Simulation summary

Q: What does r²SCAN give for an In atom (bonded to 5 O at 2.03 to 2.25 Å) in amorphous In-Ga-O with In:Ga = 3:1 (defect-free, quenched sample 3) (remark: such values missed their lab check, which had only other elements; a learned potential made the glass)?
A: The quadrupole coupling C_Q of ¹¹⁵In is 381 MHz and the field-gradient asymmetry η is 0.80.

Task: estimate the DD-r2SCAN result for Ir on Hf's site in monoclinic HfO2 (space group P21/c) (net spin 0 μB at charge +1 and 1 μB at charge 0) (remark: the spin is unsure).
Answer: transition level above valence band (+1/0) 1.91 eV and transition level below conduction band (+1/0) 4.67 eV

Q: What does PBEsol (partly with r2SCAN force constants) + T-matrix and Boltzmann transport give for a Ru-on-Si substitution (Ru_Si) in β-SiC (neutral) (remark: the same calculation in r2SCAN missed its lab check; may not be converged in the phonon mesh; from a small supercell, whose images affect the defect strongly)?
A: The threshold defect concentration (lowering the lattice thermal conductivity at 300 K by 10%) is 1.9e+18 cm⁻³ and the threshold defect concentration (lowering the lattice thermal conductivity at 300 K by 50%) is 6e+19 cm⁻³.

Q: What does PBE0-D3(BJ)//ωB97X-D3(BJ) give for the vapor-phase conversion of Ru(CO)4 into RuH(CH3O)(CO)4 via CH3OH oxidative addition (remark: the same calculation in ωB97M-V missed its lab check on transition metals' reaction enthalpies)?
A: The reaction enthalpy at 298 K is -21.1 kJ/mol.

Task: estimate the r2SCAN-D4//ωB97X-D3(BJ) result for the gas-phase formation of MoClF5 and BCl2F from MoF6 and BCl3 via ligand exchange (remark: not checked against measurements).
Answer: reaction enthalpy at 298 K -32.4 kJ/mol

Task: estimate the PBEsol on r2SCAN+rVV10 geometries result for an M-phase (P21/c) Hf0.5Zr0.5O2 (011) film with 8 layers of metal ions and vacuum on both sides (Hf and Zr in alternate planes, with 2 × (O replaced by 2 F) on each face per 38 Å² cell) (remark: not checked against measurements).
Answer: surface energy (mean of both faces, relative to the crystal and free HF and H2O at 0 K) -0.43 J/m2, energy relative to the bulk monoclinic (P21/c) phase and free HF and H2O at 0 K -125.4 meV per cation, energy change from the bare film (per O replaced by 2 F, taking up HF and giving off H2O, negative if favorable) -2.330 eV and magnitude of the difference between its faces' vacuum levels 0.00 eV

Task: estimate the rev-vdW-DF2//r2SCAN+rVV10 result for 3-hexyne adsorbed on bare (001) face of TiSi2 in the C54 structure (Strukturbericht notation) (1.57 nm² cell) (remark: not checked against measurements; the adsorbed molecule has a nearly broken bond; the slab has a lower form).
Answer: molecular adsorption energy (negative if bound) -2.80 eV

Task: estimate the rev-vdW-DF2//r2SCAN+rVV10 result for the reaction O-[C5H15N2Si]* + HfCl4 → O-HfCl3* + [C5H15N2Si]Cl at a full inhibitor layer of tris(dimethylamino)(methyl)silane (bound by SiMe(NMe2)3 + H* → SiC5H15N2* + C2H7N; 1.4 per nm²) on amorphous SiO2 surface with an OH density of 4.1 nm⁻² (1.45 nm² cell) (remark: not checked against measurements; an unconfirmed saddle; one patch of a glass that a learned potential made; other bonds change too; the slab has a lower form).
Answer: transition-state energy (relative to the separated reactants) 0.87 eV and activation barrier (from the adsorbed state) 1.49 eV

Q: What does optB88-vdW//r2SCAN+rVV10 give for the reaction Ru(EtCp)2 → C14H17Ru* + H* (by C-H scission, with the H going to the surface's O; Ru(EtCp)2 = bis(ethylcyclopentadienyl)ruthenium) on O-precovered Ru(0001) (θ = 0.25 ML, hcp hollows, 2×2 structure) (1.01 nm² cell) (remark: r2SCAN+rVV10 missed its lab check on barriers; a higher saddle may lie on the way; the saddle covers only part of the step)?
A: The transition-state energy (relative to the separated reactants) is -0.71 eV.

Q: What does r²SCAN give for a C–H defect pair (C_O–H_i) in α-Al2O3 (charge +1, atom: C with 1 H at 1.08 Å, 1 O at 1.71 Å and 4 Al at 1.99 to 2.22 Å, part of the defect)?
A: The Bader charge of C (ground state) is -1.20 e.

Q: What does CCSD(T)//PBE0-D3(BJ) give for the gas-phase reaction BH2(NCO) → BH2 + NCO (remark: not checked against measurements)?
A: The bond dissociation enthalpy at 298 K is 567.4 kJ/mol.

Q: What does r²SCAN give for polar orthorhombic (Pca21) HfO2 with Y on 12.5% of the cation sites, Ce on 6.25% of the cation sites and compensating vacancies on 3.12% of the O sites (stress-free, one quasi-random Hf26Y4Ce2O62 cell) (remark: not checked against measurements; the polar phase is strongly distorted)?
A: The calculated band gap (counting any defect levels) is 2.03 eV.

Task: estimate the scalar-relativistic r2SCAN result for the Fe–As pair (neutral atoms, isolated) (lowest electronic state found, relative to the separate atoms) (remark: not checked against measurements).
Answer: interaction energy (1.2 Å apart) 37.67 eV, interaction energy (1.3 Å apart) 22.90 eV, interaction energy (1.4 Å apart) 13.28 eV, interaction energy (1.5 Å apart) 7.202 eV, interaction energy (1.6 Å apart) 3.389 eV and interaction energy (1.8 Å apart) -0.568 eV

Task: estimate the scalar-relativistic Hartree-Fock result for an isolated pair of neutral Ti and Tl atoms (lowest electronic state found, relative to the separate atoms) (remark: not checked against measurements).
Answer: interaction energy (0.3 Å apart) 10000.2 eV, interaction energy (0.35 Å apart) 6700.9 eV, interaction energy (0.4 Å apart) 4593.8 eV, interaction energy (0.45 Å apart) 3244.6 eV, interaction energy (0.5 Å apart) 2362.4 eV and interaction energy (0.6 Å apart) 1325.8 eV

Q: What does vdW-DF2 give for BuOH adsorbed on TiN(111), with a full layer of O in the places of the next N (coverage 1.08 per nm², intact) (remark: not checked against measurements; an idealized termination; a bond of the surface opens)?
A: The adsorption energy (negative if bound) is -1.24 eV.

Task: estimate the GGA-PBEsol result for antipolar orthorhombic (Pbca) ZrO2 with Y on 12.5% of the cation sites and compensating vacancies on 3.12% of the O sites, with the dopants clustered on neighbouring sites (stress-free, Zr28Y4O62 cell).
Answer: shortest edge of the pseudocubic cell 5.075 Å, middle edge of the pseudocubic cell 5.138 Å and longest edge of the pseudocubic cell 5.240 Å